Formula; Symmetry; System; Theory; Remark; Defect formation energy [eV]
Ba-Au-Ag compound Ba₅AuAg₄; P4/mmm; V_Ba⁰ center (site 1 of 3), vs. pure elements, 40 atoms/cell; PBEsol; doubtful; 1.41